We ran r²SCAN+U on LiCoSO5H [P21/c] and found that its mean Bader basin volume (Li) is 3.1 Å³, its mean Bader basin volume (Co) is 9.6 Å³, its mean Bader basin volume (H) is 1.8 Å³, its mean Bader basin volume (S) is 3.4 Å³ and its mean Bader basin volume (O) is 14.4 Å³.

When the strontium calcium gallium silicide Sr2Ca3Ga5Si5 [P-6m2] is calculated with r²SCAN, the mean Bader basin volume (Sr) is 20.0 Å³, the mean Bader basin volume (Ca) is 14.4 Å³, the mean Bader basin volume (Ga) is 23.1 Å³ and the mean Bader basin volume (Si) is 27.5 Å³.

When the Y-Hf-Ir compound YHf3Ir2 [Pmc21] is calculated with r²SCAN, the mean Bader basin volume (Y) is 15.4 Å³, the mean Bader basin volume (Hf) is 15.5 Å³ and the mean Bader basin volume (Ir) is 31.7 Å³.

We ran r²SCAN on CaMg14Cu [Amm2] and found that its mean Bader basin volume (Ca) is 15.5 Å³, its mean Bader basin volume (Mg) is 21.1 Å³ and its mean Bader basin volume (Cu) is 43.3 Å³.

We ran r²SCAN on AgMn2S4 [P2/m] and found that its mean Bader basin volume (Ag) is 18.5 Å³, its mean Bader basin volume (Mn) is 9.6 Å³ and its mean Bader basin volume (S) is 24.0 Å³.

We ran r²SCAN on the bismuth magnesium oxide Bi2Mg4O9 [P-3c1] and found that its mean Bader basin volume (Bi) is 13.0 Å³, its mean Bader basin volume (Mg) is 4.7 Å³ and its mean Bader basin volume (O) is 14.2 Å³.

When Mg3Mo2O10H2 [P21/c] is calculated with r²SCAN, the mean Bader basin volume (Mg) is 4.7 Å³, the mean Bader basin volume (Mo) is 11.1 Å³, the mean Bader basin volume (O) is 16.9 Å³ and the mean Bader basin volume (H) is 2.0 Å³.

We ran r²SCAN on chalcopyrite GaInP2 [I-42d] and found that its mean Bader basin volume (In) is 21.0 Å³, its mean Bader basin volume (Ga) is 15.1 Å³ and its mean Bader basin volume (P) is 27.6 Å³.

We ran r²SCAN on the samarium molybdenum oxide Sm2Mo4O15 [P-1] and found that its mean Bader basin volume (Sm) is 15.1 Å³, its mean Bader basin volume (Mo) is 10.5 Å³ and its mean Bader basin volume (O) is 16.3 Å³.

We ran r²SCAN on the Ca-In-Sn compound Ca6In5Sn [Cmmm] and found that its mean Bader basin volume (Ca) is 15.5 Å³, its mean Bader basin volume (In) is 40.3 Å³ and its mean Bader basin volume (Sn) is 44.6 Å³.

When C30H24MnN4O8 [P-1] is calculated with r²SCAN+rVV10, the mean Bader basin volume (N) is 13.1 Å³, the mean Bader basin volume (H) is 5.3 Å³, the mean Bader basin volume (Mn) is 10.2 Å³, the mean Bader basin volume (C) is 9.5 Å³ and the mean Bader basin volume (O) is 17.2 Å³.

When ZrK2Se2S [C2/c] is calculated with r²SCAN+rVV10, the mean Bader basin volume (K) is 22.9 Å³, the mean Bader basin volume (Zr) is 14.6 Å³, the mean Bader basin volume (Se) is 40.8 Å³ and the mean Bader basin volume (S) is 42.2 Å³.

We ran r²SCAN on the samarium ruthenium silicide Sm2Ru3Si5 [P4/mnc] and found that its mean Bader basin volume (Sm) is 17.4 Å³, its mean Bader basin volume (Ru) is 18.2 Å³ and its mean Bader basin volume (Si) is 15.0 Å³.

When the Pt-Ag-Sn compound Pt12AgSn3 [P4/mmm] is calculated with r²SCAN, the mean Bader basin volume (Pt) is 17.0 Å³, the mean Bader basin volume (Ag) is 13.6 Å³ and the mean Bader basin volume (Sn) is 13.4 Å³.

We ran r²SCAN on BiCm3Ru4O14 [C2] and found that its mean Bader basin volume (Bi) is 16.6 Å³, its mean Bader basin volume (Cm) is 16.4 Å³, its mean Bader basin volume (Ru) is 11.2 Å³ and its mean Bader basin volume (O) is 11.9 Å³.

When the Pt-Au-Zn compound PtAu14Zn [Amm2] is calculated with r²SCAN, the mean Bader basin volume (Pt) is 18.1 Å³, the mean Bader basin volume (Au) is 17.5 Å³ and the mean Bader basin volume (Zn) is 11.5 Å³.

We ran r²SCAN+U on lanthanum chromite [R-3c] and found that its mean Bader basin volume (La) is 17.2 Å³, its mean Bader basin volume (Cr) is 7.3 Å³ and its mean Bader basin volume (O) is 11.4 Å³.

We ran r²SCAN on the indium tantalum fluoride InTaF6 [Fm-3m] and found that its mean Bader basin volume (In) is 31.6 Å³, its mean Bader basin volume (Ta) is 8.7 Å³ and its mean Bader basin volume (F) is 17.3 Å³.

When the barium calcium tin iodide BaCa2SnI8 [P2/m] is calculated with r²SCAN+rVV10, the mean Bader basin volume (Ba) is 29.1 Å³, the mean Bader basin volume (Ca) is 14.9 Å³, the mean Bader basin volume (Sn) is 25.4 Å³ and the mean Bader basin volume (I) is 54.1 Å³.

When the Dy-Co-Ga compound Dy4Co3Ga16 [P4/mmm] is calculated with r²SCAN, the mean Bader basin volume (Dy) is 16.1 Å³, the mean Bader basin volume (Co) is 14.2 Å³ and the mean Bader basin volume (Ga) is 17.7 Å³.

When the barium zinc gallium germanide Ba2ZnGa4Ge3 [P-4m2] is calculated with r²SCAN, the mean Bader basin volume (Ba) is 26.1 Å³, the mean Bader basin volume (Zn) is 19.5 Å³, the mean Bader basin volume (Ga) is 20.2 Å³ and the mean Bader basin volume (Ge) is 24.6 Å³.

We ran r²SCAN+rVV10 on Y6Si2SbSe3 [C2/m] and found that its mean Bader basin volume (Y) is 16.2 Å³, its mean Bader basin volume (Si) is 34.5 Å³, its mean Bader basin volume (Sb) is 38.6 Å³ and its mean Bader basin volume (Se) is 33.3 Å³.

When C10H14B2Cl4N2O4Pt [P-1] is calculated with r²SCAN+rVV10, the mean Bader basin volume (Cl) is 29.3 Å³.

When the thallium uranium neptunium sulfide Tl3U2NpS6 [C2/m] is calculated with r²SCAN+rVV10, the mean Bader basin volume (Tl) is 30.2 Å³, the mean Bader basin volume (U) is 21.1 Å³, the mean Bader basin volume (Np) is 21.2 Å³ and the mean Bader basin volume (S) is 28.3 Å³.